Calculated properties

m-ZrO2, lanthanum-on-zirconium substitution next to a nitrogen-on-oxygen substitution, charge +1, spin 1/2, on the O site with 3 Zr at a mean 2.09 Å, about C1 symmetry, nucleus: Zr with 6 O at 2.06 to 2.29 Å and 1 N at 2.31 Å, 2.31 Å from the atom with the most spin by r²SCAN on HSE06 geometries (remark: the isotropic part is numerically unsure by about 3 MHz; the isotropic part lacks core polarization; in a test radical the isotropic part was over 25% off the all-electron value) -> isotropic ⁹¹Zr hyperfine coupling a 10.8 MHz